First-principles data

[HSE06+D3] ZrS2I2 [P-1], +0.5% biaxial strain in the (001) plane: longest distance from Zr to its first shell of neighbours = 3.373 Å, strain normal to the (001) plane = -0.246 %